| compound | symmetry | case | functional | result |
|---|---|---|---|---|
| orthorhombic Hg₂MgSe₂S | No. 36 | - | HSE06 | hole Fermi surface complexity factor (HSE06) 0.9; HSE06 hole effective mass along the lightest direction 0.59 mₑ; HSE06 hole effective mass along the heaviest direction 1.54 mₑ; HSE06 minimum direct VB1–VB2 splitting near the VBM 0.04 eV; assured hole Fermi surface complexity factor (HSE06) 0.9; assured valence-band density of states effective mass at the HSE06 level 0.85 mₑ |
| arsenopyrite-type RhSb₂ | - | (010) slab | r2SCAN+rVV10 | vacuum work function 4.74 eV |